Computed values

Crystal & Symmetry & Method & Gain of the lowest order found, collinear or not, over the try's own [meV per magnetic atom] & Gain of a non-collinear order with the crystal held [meV per magnetic atom] & Gain of a non-collinear order over the lowest collinear one [meV per magnetic atom] & Gain of a non-coplanar order over the lowest flat or collinear one [meV per magnetic atom] & Lead of the lowest order, collinear or not, over parallel spins [meV per magnetic atom] & Magnetisation with spins free to turn [T] \\
\hline
FeZnSi$_{2}$O$_{6}$ & C2/c, No. 15 & r2SCAN+U & 0.0 & 0.0 & 0.0 & 0.0 & 1 & 0.00 \\
Fe$_{7}$Li$_{4}$O$_{12}$ & P2$_{1}$, No. 4 & r2SCAN+U & 0.0 & 0.0 & 0.0 & 0.0 & 88 & 0.00 \\